Calculated properties

L12-ordered CuAu₃, Re substituting for Cu, sublattice concentration 1/8 / DFT (LDA) / density of states within about 0.4 eV of the Fermi level: 0.463 states/eV per atom
cubic Bi₄UY₃ [Pm3̄m, no. 221] / PET-OMat-S (machine-learned potential) / transverse speed of sound in a polycrystal: 1.723 km/s / elastic Debye temperature: 180.1 K
L10 IrNb, Mn substituting for Nb, sublattice concentration 1/16 / DFT-HSE06 / substitution energy: 1.84 eV
SrPt3Al2 [P6/mmm], In substituting for Al, 1 in 12 / DFT-PBEsol / density of states within about 0.4 eV of the Fermi level: 0.308 states/eV per atom
cubic Co₇Ta [Fm3̄m, no. 225], Mo substituting for Ta, sublattice concentration 1/4 / DFT-r2SCAN / substitution energy: 1.12 eV
monoclinic GaCo₄Y₄ [C2/m, no. 12] / DFT-r2SCAN / density of states within about 0.2 eV of the Fermi level: 0.947 states/eV per atom
hexagonal NiPdGe [P6̄2m, no. 189], (101̄0)-oriented surface, 16.1 Å slab / DFT-PBEsol / surface energy: 1.76 J/m2
trigonal V₅Nb [P3̄m1, no. 164] / DFT-r2SCAN / volume: 14.1 Å³/atom